According to SevenNet-l3i5 (machine-learned potential), orthorhombic KBiTi₂O₆ in Pmm2 has a ΔHf of -2.47 eV atom⁻¹.
At the DFT-LDA level, orthorhombic Al₄TiSnO₁₀ in Amm2 (remark: doubtful: it includes the strain energy of another functional's geometry) shows a ΔHf of -3.15 eV atom⁻¹.